Simulation summary

With r2SCAN meta-GGA, we obtain for orthorhombic ZnCu6Mg5 [Immm, no. 71] a principal EFG component Vzz at the Zn site of 0.38 ×10²¹ V/m², a Zn quadrupolar asymmetry parameter ηQ of 0.39, an unsigned quadrupole coupling constant (QCC) of Zn of 1.11 MHz and a highest nuclear quadrupole resonance frequency of zinc of 0.323 MHz. Calculations on tetragonal ZnVY2N [P4/mmm, no. 123] with r2SCAN meta-GGA yield a principal EFG component Vzz at the Y site of -7.86 ×10²¹ V/m², an Y quadrupolar asymmetry parameter ηQ of 0.73, a principal EFG component Vzz at the V site of -13.7 ×10²¹ V/m², a V quadrupolar asymmetry parameter ηQ of 0.00, an unsigned quadrupole coupling constant (QCC) of V of 17.2 MHz and a highest nuclear quadrupole resonance frequency of vanadium of 3.68 MHz. With r2SCAN meta-GGA, we obtain for monoclinic ZnBa2Si2 [C2/m, no. 12] a principal EFG component Vzz at the Zn site of 8.11 ×10²¹ V/m², a Zn quadrupolar asymmetry parameter ηQ of 0.05, an unsigned quadrupole coupling constant (QCC) of Zn of 23.9 MHz and a highest nuclear quadrupole resonance frequency of zinc of 7.17 MHz. With r2SCAN meta-GGA, we obtain for Ag2MoI4O14 [C2/c] a principal EFG component Vzz at the Ag site of 6.77 ×10²¹ V/m², an Ag quadrupolar asymmetry parameter ηQ of 0.50, a principal EFG component Vzz at the Mo site of -6.58 ×10²¹ V/m², a Mo quadrupolar asymmetry parameter ηQ of 0.77, an unsigned quadrupole coupling constant (QCC) of Mo of 3.50 MHz and a highest nuclear quadrupole resonance frequency of molybdenum of 0.961 MHz. With r2SCAN meta-GGA, we obtain for rhombohedral Sn4AgRh2 [R-3m, no. 166] a principal EFG component Vzz at the Rh site of -2.48 ×10²¹ V/m², a Rh quadrupolar asymmetry parameter ηQ of 0.00, a principal EFG component Vzz at the Ag site of -12.6 ×10²¹ V/m² and an Ag quadrupolar asymmetry parameter ηQ of 0.00. With r2SCAN meta-GGA, we obtain for Ti4SiB [P4/mcc] a principal EFG component Vzz at the Ti site of 2.54 ×10²¹ V/m², a Ti quadrupolar asymmetry parameter ηQ of 0.10, an unsigned quadrupole coupling constant (QCC) of Ti of 15.2 MHz, a highest nuclear quadrupole resonance frequency of titanium of 3.25 MHz, a principal EFG component Vzz at the Si site of 3.52 ×10²¹ V/m² and a Si quadrupolar asymmetry parameter ηQ of 0.00. Calculations on Y2Co2Cu [Immm] with r2SCAN meta-GGA yield a principal EFG component Vzz at the Cu site of -5.92 ×10²¹ V/m², a Cu quadrupolar asymmetry parameter ηQ of 0.21, an unsigned quadrupole coupling constant (QCC) of Cu of 31.5 MHz and a highest nuclear quadrupole resonance frequency of copper of 15.9 MHz. With r2SCAN meta-GGA, we obtain for cubic GaCu6O8Br [Fm-3m, no. 225] a principal EFG component Vzz at the Cu site of -7.40 ×10²¹ V/m², a Cu quadrupolar asymmetry parameter ηQ of 0.11, an unsigned quadrupole coupling constant (QCC) of Cu of 39.3 MHz, a highest nuclear quadrupole resonance frequency of copper of 19.7 MHz, a principal EFG component Vzz at the Ga site of 3.49 ×10²¹ V/m² and a Ga quadrupolar asymmetry parameter ηQ of 0.79.